formula  space group  functional  result
Li2CaUSe4  P2/m  DFT-r2SCAN  m*_DOS (electrons) 3.1 m0; 300 K effective density of conduction-band states NC 1.4e+20 per cm³; gap to the next-higher conduction band in the same spin channel 0.25 eV; hole effective mass mh* 1.9 m0; valence band DOS mass 3.4 m0; effective valence band density of states (300 K) 1.6e+20 per cm³
InGaSe₃  C2/m, #12  r²SCAN + SOC  spin-orbit-induced spin splitting in the valence band 0.00 meV; linear-in-k valence-band spin-splitting parameter 0.00 eV Å; spin-splitting energy ΔE (CB) 0.00 meV; spin-splitting strength α in the conduction band 0.00 eV Å
SrCuF₆  R-3m, #166  DFT-r2SCAN  ρλ product along the least favorable axis 49.4 ×10⁻¹⁶ Ω m²; degree of spin polarization of the current 100 %
CeMgGa  P-62m, #189  DFT-r2SCAN  absorption cross section per unit volume of a small sphere in water from 400 to 700 nm 17 μm²/μm³; absorption cross section per unit volume of a small sphere in water from 700 to 1350 nm 3.4 μm²/μm³
Na₃LaNp₂Te₆  C2/m, #12  r²SCAN+rVV10  formation energy per atom -1.44 eV per atom
Y₂GeS₅  P2₁/c, #14  DFT-r2SCAN  bulk modulus K 66 GPa
Ag12AlSn3  P4/mmm  DFT-r2SCAN  number of electrons in occupied 5p states per Sn atom 3.2; normalized first moment of the occupied Sn 5p projected density of states about EF -3.34 eV
K₂NiNp₃O₁₂  C2/m, #12  DFT-r2SCAN  net spin moment 0.17 Bohr magnetons per atom
pentahydroborite (CaB₂O(OH)₆·2H₂O)  -  DFT-HSE06  computed Eg^dir 7.33 eV; computed band gap in the presence of spin-orbit coupling 7.27 eV
C5H16CdCl2O9P2  P-1  r²SCAN+rVV10  stiffness coefficient c24 2.6 GPa; stiffness coefficient c25 2.2 GPa; stiffness coefficient c26 0.9 GPa; stiffness coefficient c34 -1.8 GPa; stiffness coefficient c35 0.2 GPa; stiffness coefficient c36 0.9 GPa
Ti₂Ni₂IrPtAl₂  P-4m2, #115  DFT-r2SCAN  DOS at EF with SOC 0.68 per eV per atom; cohesion energy calculated with SO coupling 5.49 eV per atom
BaAu₄In  C2/m, #12  DFT-r2SCAN  colour parameter L* 83; a* (CIELAB colour) 1; CIE b* 6; CIELAB chroma C* 6